Computed values

Formula	Symmetry	System	Theory	Density of states within about 0.2 eV of the Fermi energy [states/eV per atom]
TiPtGe2	Pmc21	(010) surface, 19.3 Å film	GGA-PBEsol	0.665
intermetallic Ca2Ag	-	(10-10) film, around 7 angstroms thick, outermost calcium swapped out for strontium	HSE	0.714
Ti5In2Sb (titanium indium antimonide)	No. 139	(100)-oriented surface, 4.1 Å thick layer	GGA-PBEsol	1.141
intermetallic Ca2PdAu	No. 11	-	r²SCAN	0.347